Crystal & Space group & System & Functional & Remark & Mean Fermi velocity [×10⁵ m/s] \\
\hline
alpha-HfSb2 & - & r2SCAN-optimized geometry with lattice parameters c < a < b & LAK & - & 4.26 \\
RuSn2 & #140 & cell and coordinates from the r²SCAN meta-GGA & r2SCAN + spin-orbit coupling & - & 6.55 \\
SrPdSi & #198 & cell and coordinates from the r²SCAN meta-GGA & r2SCAN + spin-orbit coupling & - & 5.46 \\
CaIr3Si7 & #167 & cell and coordinates from the r²SCAN meta-GGA & HSE06 & - & 4.61 \\
Li2Sb & #190 & cell and coordinates from the r²SCAN meta-GGA & LAK & - & 9.83 \\
Ti6Ge5 & Ibam & r2SCAN structure, axes c < a < b & r2SCAN & - & 1.87 \\
Sr5Sn3 & #140 & cell and coordinates from the r²SCAN meta-GGA & r2SCAN & the structure isn't fully relaxed; its Fermi surface is small, so slight doping could change this greatly & 2.36 \\
Zr3Te & I-4 & r2SCAN structure & r2SCAN + spin-orbit coupling & - & 1.73 \\
La3Ga & #221 & cell and coordinates from the r²SCAN meta-GGA & LAK & the lattice has imaginary phonons at 295 K in one or more functionals & 4.09 \\
B2 YMg & - & cell and coordinates from the r²SCAN meta-GGA & LAK & - & 4.60 \\
LiCaPb & #187 & cell and coordinates from the r²SCAN meta-GGA & r2SCAN & - & 4.88 \\
L12 ScGa3 & Pm-3m & r2SCAN structure & LAK & - & 9.67 \\
pyrite-type CuSe2 & - & cell and coordinates from the r²SCAN meta-GGA & r2SCAN + spin-orbit coupling & - & 4.37 \\
NiHg4 & #229 & cell and coordinates from the r²SCAN meta-GGA & LAK & - & 7.23 \\
Pt3Sb & #139 & cell and coordinates from the r²SCAN meta-GGA & LAK & - & 4.84 \\
CaZnSn & #194 & cell and coordinates from the r²SCAN meta-GGA & PBEsol & - & 6.39 \\